DFT results

Calculations on Cu2RhTi3 (space group P4/mmm) with DFT (PBEsol) yield a mean atomic volume of 14.1 Å³/atom.

Calculations on barium indium gallium oxide (Ba2InGaO5) (space group Ima2) with B3LYP yield a computed band-gap energy of 3.35 eV.

Calculations on nitrogen replacing oxygen (site 4 of 4) in barium vanadium oxide (Ba2V5O9) (space group P4/mmm) (1-in-18 replacement) with hybrid DFT (HSE06) yield an energy of substitution of 3.14 eV.

With GAM, we obtain for the (100) surface of Rb5H3Cl2 (space group C2/m) (6.2 Å film) an electron affinity χ of 1.42 eV.

With DFT (r2SCAN), we obtain for O substituting for C (5-fold site) in Ti2Al2Hf2C5 (space group R-3m) (1 in 15) an energy of substitution of -3.81 eV.

Calculations on a (100)-oriented surface of palladium zinc silicide (Pd5Zn2Si) (space group Pbam) (slab thickness = 8.1 Å) with DFT (r2SCAN) yield a density of states N(E) averaged over approximately E_F ± 0.2 eV of 0.367 states/eV per atom.

Calculations on a (010)-oriented surface of N2OZr2 (space group C2/m) (slab thickness = 4.3 Å) with hybrid DFT (HSE06) yield a computed band-gap energy of 3.50 eV.

Calculations on B4GaP5 (space group R3m) with DFT (LDA) yield a density of states N(E) averaged over approximately E_F ± 0.4 eV of 0.093 states/eV per atom.

Calculations on a neutral arsenic antisite on the selenium site in AsSc2Se (space group P4/mmm) (32-atom simulation cell) with DFT (PBEsol) yield a density of states N(E) averaged over approximately E_F ± 0.4 eV of 0.353 states/eV per atom.

Calculations on a (100)-oriented surface of B2C2Ca (space group I4/mcm) (slab thickness = 5.3 Å) with PET-OMAD-S (machine-learned potential) yield an E_surf of 2.77 J/m^2.

With PET-OMAD-S (machine-learned potential), we obtain for platinum palladium germanide (PtPdGe2) (space group Pmn2_1) a Debye temperature derived from elastic moduli of 284.0 K.

Calculations on a (001)-oriented surface of intermetallic TaIr2 (space group I4_1/amd) (slab thickness = 12.0 Å) with hybrid DFT (HSE06) yield a computed band-gap energy of 0.00 eV.

Calculations on vanadium gold sulfide (V2AuS4) (space group Imm2) with DFT (PBEsol) yield a density of states N(E) averaged over approximately E_F ± 0.4 eV of 0.582 states/eV per atom.

Calculations on a two-dimensional crystal of hafnium titanium telluride (HfTi2Te6) (space group P-31m) (2-layer stack) with HSE06+D3(BJ) (remark: doubtful) yield a work function Φ of 4.77 eV.

With HISS, we obtain for hafnium replacing zirconium (site 2 of 2) in Ni3Ti-type Pt3Zr (1-in-8 replacement) a density of states N(E) averaged over approximately E_F ± 0.4 eV of 0.101 states/eV per atom.

Calculations on mercury replacing silver in silver cadmium indium selenide (AgCd2InSe4) (space group I-42m) (1-in-4 replacement) with DFT (r2SCAN) yield a cell parameter a of 6.180 Å, a lattice parameter c of 12.11 Å, a doped-site bond distance d_avg, averaged over the 4 nearest neighbours of 2.735 Å and an atomic volume change ΔΩ/Ω_0 of 1.585 %.

With optPBE-vdW, we obtain for a (100)-oriented surface of barium silver germanide (BaAg2Ge2) (space group I4/mmm) (slab thickness = 4.6 Å) a work function Φ of 3.57 eV.

Calculations on chlorine replacing nitrogen (site 2 of 3) in N4OTi8 (space group P-4m2) (1-in-8 replacement) with hybrid DFT (HSE06) yield an energy of substitution of 4.40 eV.

Calculations on C3Cu2S3 (space group P-1) with revTPSS (remark: doubtful: it includes the strain energy of another functional's geometry) yield a heat of formation of 0.09 eV per atom.

With hybrid DFT (HSE06), we obtain for the (10-10) surface of Ag3In (space group P63/mmc) (10.2 Å film) a work function Φ of 4.23 eV.

With PBEsol+SOC, we obtain for a neutral oxygen vacancy defect (10-fold site) in calcium plutonium oxide (CaPuO4) (space group R-3m) (24-atom simulation cell) (remark: doubtful) a density of states N(E) averaged over approximately E_F ± 0.4 eV of 0.598 states/eV per atom.

With MS-B86bl, we obtain for Cl4Mg4SeTe (space group C2/m) (remark: doubtful: it includes the strain energy of another functional's geometry) a heat of formation of -1.44 eV per atom.

Calculations on Sb substituting for Pb (site 3 of 3) in Pb3Sn3Se2Te4 (space group Cm) (1 in 9) with TASK (remark: doubtful: the result may owe much to the strain of another method's geometry) yield a computed maximum bandgap in the neighbourhood of the Fermi energy of 0.754 eV and a computed energy gap between occupied and unoccupied states of 0.000 eV.

With WC, we obtain for a (101)-oriented surface of lutetium molybdenum oxide (Lu2MoO6) (space group I-42m) (slab thickness = 3.9 Å) a computed direct band gap of 3.726 eV.